crystal	case	functional	remark	result
Co(iPr-dad)2 adsorbed on Co/Si-terminated CoSi(100) precovered with 10.2 H per nm²	1.56 nm² cell, iPr-dad: 1,4-diisopropyl-1,4-diazabutadiene	r2SCAN+rVV10//rev-vdW-DF2	the same calculation in rev-vdW-DF2 missed its lab check on clean surfaces; the energy of spin polarization is rev-vdW-DF2's; the slab's lower magnetic state isn't used	E_ads (negative if bound) -0.94 eV
reaction Al(CH3CH(CH2)CH3)(CH3O)* → Al(CH3CH(CH2)CH3)* + CH3O* on Al-terminated D023-ZrAl3(110)	-	rev-vdW-DF2	-	length of the breaking Al-O bond in the transition state 2.13 angstrom; rigid-slab imaginary frequency at the first-order saddle point, given as a positive number 72 cm-1; net adsorbate charge at the transition state from Bader analysis -0.77 e; ZPE difference between transition state and initial state -0.02 eV
am-SiO2 with a surface OH concentration of 4.1 per nm²	surface Si atom (bonded to 3 O, and to O of the adsorbate; 1.7 Å below the adsorbate-free surface's top heavy atom) beside intact adsorbed OH, at a coverage of 0.69/nm²	r2SCAN on r2SCAN+rVV10 geometries	one small patch, and a learned potential made the glass; the surface is metastable, as it has a lower form; a bond of the surface opens	Bader charge on Si in the ground state 3.22 e; Si Bader charge (core-hole state, incl. hole charge) 3.49 e
the reaction SiH2Cl2* → SiH2Cl* + Cl* on Si-terminated TaSi2(10-12) precovered with 15.7 F per nm²	1.53 nm² cell	harmonic transition-state theory on rev-vdW-DF2	this method missed its lab check on clean surfaces' barriers; the layer has a lower arrangement that the search missed; the surface itself rearranges; counts from the reactant's rearranged layer; the top may be too high, as its layer is in a higher form than the reactant's; the search may have missed a lower arrangement of the layer; may include a further rebuilding of the surface	log₁₀ of the reaction probability per gas-surface collision at 300 °C, without blocking by the layer -27.4